CsSnSb [R3m] was studied in PET-OMat-S+D3(BJ) (machine-learned potential), where its elastic constant C44 equals 14.92 GPa, its Poisson's ratio from the Hill-averaged bulk and shear moduli equals 0.257, its longitudinal wave speed cL in a polycrystal equals 2.838 km s⁻¹, its polycrystalline transverse sound velocity equals 1.623 km s⁻¹ and its Debye temperature from elastic wave velocities equals 155.6 K.
Within AK13, HgCdSSe [P3m1, #156] is found to have an electron effective mass m* of 0.13 m₀.